Crystal & Space group & Case & Theory & Remark & Result \\
\hline
monoclinic MoW$_2$N$_3$ & Cm & - & r2SCAN meta-GGA & - & formation enthalpy -0.26 eV per atom \\
cubic Cs$_3$TaS$_4$ & I$\bar{4}$3m & using the Tl$_3$TaS$_4$ cell parameters & DFT (PBEsol) & - & calculated minimum vertical band gap 2.558 eV \\
RuCuAl2 & Cmme & - & r2SCAN+rVV10 & doubtful: it includes the strain energy of another functional's geometry & formation enthalpy -0.53 eV per atom \\
orthorhombic Ba$_2$Pt$_2$SnSbGe$_4$ & Amm2 & - & r2SCAN meta-GGA & doubtful: the average over energy may be far from the value at the Fermi level itself, and can even change the other way & density of states N(E) averaged over approximately E$_F$ ± 0.4 eV 0.322 states/eV per atom \\
orthorhombic Au$_2$SiTe$_3$ & Cmc2$_1$ & - & r2SCAN+D3(BJ) & - & softest optical mode frequency at q = 0 (negative if unstable) 17.07 cm^-1 \\
trigonal RhNiCu & P3m1 & - & r2SCAN meta-GGA & - & crystal density 10.22 g/cm^3; mean nearest-neighbour (NN) spacing 2.512 Å; a-axis lattice constant 2.606 Å; c-axis lattice parameter 6.216 Å; mean bond length between the Rh site and its 12 nearest neighbours 2.600 Å \\
CaTiN2 & P4/nmm & on the lattice of CaHfN2 & HSE06 hybrid DFT & - & calculated minimum vertical band gap 2.064 eV \\
Ge5S3Se2 & C2/m & - & DFT (PBEsol) & without LO-TO splitting & maximum zone-center phonon frequency (no LO-TO splitting) 212 cm^-1 \\
Zr3TaN & Pm-3m & - & HSE06 hybrid DFT & - & density of states N(E) averaged over approximately E$_F$ ± 0.2 eV 0.471 states/eV per atom; Voigt–Reuss–Hill shear modulus 97.64 GPa; VRH Young's modulus 244.5 GPa; single-crystal elastic constant C11 268.3 GPa; single-crystal elastic constant C12 112.5 GPa; single-crystal elastic constant C44 113.6 GPa \\
rhombohedral Ba$_3$P$_2$O$_8$ & R$\bar{3}$m & shear strain of +2.25% between the [1$\bar{1}$00] and [11$\bar{2}$0] directions & HISS & - & calculated minimum vertical band gap 7.922 eV \\
tetragonal Cs$_2$SnF$_3$Br & I4mm & - & GAM & - & hole effective mass (harmonic mean over directions) 1.385 m0 \\
tetragonal RuNiCuAl$_2$ & I4mm & +2.4% [110] uniaxial strain & DFT (PBEsol) & - & density of states N(E) averaged over approximately E$_F$ ± 0.2 eV 0.458 states/eV per atom; unscreened plasma energy averaged over polarisation directions 5.110 eV; orientationally averaged ρλ figure of merit 10.33 10⁻¹⁶ Ω m²; energy relative to the unstrained structure 5.443 meV/atom; σ$_{uniaxial}$ (tensile > 0) 5.791 GPa \\